First-principles data

* Cs2BaCo2O6 (C2/m): r²SCAN+U mean electron mass 7.70 electron masses
* SbH3C2O4F6 (Cc): r²SCAN+rVV10 mean Bader charge (Sb) 3.41 e, mean Bader charge (H) 0.69 e, mean Bader charge (C) 1.77 e, mean Bader charge (O) -1.18 e, mean Bader charge (F) -0.72 e
* Ta2Ni3Si (R-3m): r2SCAN meta-GGA interband ε2 (0.5 eV) 62, interband ε2 (0.75 eV) 49, interband ε2 (1 eV) 45, interband ε2 (1.25 eV) 37, interband ε2 (1.5 eV) 30, interband ε2 (2 eV) 20
* Zr2ZnGa3 (R-3m): r2SCAN meta-GGA plasma frequency 3.17 eV, rms Fermi velocity 3.72 ×10⁵ m/s, resistivity times mean free path 19.6 ×10⁻¹⁶ Ω m², lowest plasma frequency 3.09 eV, highest plasma frequency 3.21 eV, resistivity times mean free path along best axis 19.3 ×10⁻¹⁶ Ω m²
* ScPdGa3 (Pm-3m): r2SCAN meta-GGA bulk modulus 110 GPa
* YCo2Sn2 (P21/m): r2SCAN meta-GGA volume 19.3 Å³ per atom
* C10H8N4O2 (P-1): r²SCAN+rVV10 elastic constant (C44) 2.9 GPa, elastic constant (C55) 5.5 GPa, elastic constant (C66) 8.4 GPa, elastic constant (C14) 0.8 GPa, elastic constant (C15) 2.9 GPa, elastic constant (C16) -1.9 GPa
* Ag2Nb4O11 (R-3c): r²SCAN shifted to the HSE06 gap onset of direct absorption at 1 per μm 3.66 eV, calculated onset above band gap 0.09 eV, onset of direct absorption at 10 per μm 3.74 eV, direct absorption at 589 nm 0.00 per μm, efficiency of an ideal solar cell 0.5 μm thick by direct absorption 0.7 %
* TlIn2UI6 (R3): r²SCAN+U volume 48.3 Å³ per atom
* BaAu4Ge12 (Im-3): r2SCAN meta-GGA unscreened plasma energy of free electrons 2.47 eV, lowest plasmon 14.82 eV, sunlight absorbed by an opaque piece 39 %, daylight through a 10 nm film 13 %, mean interband ε2 from 800 to 2500 nm 44
* SrMgTe2 (R-3m): r²SCAN+rVV10 shifted to the HSE06 gap refractive index at 589 nm (across c) 2.78, refractive index at 589 nm (along c) 2.82
* Eu2Mo4O15 (P-1): r2SCAN meta-GGA net moment 0.57 μB per atom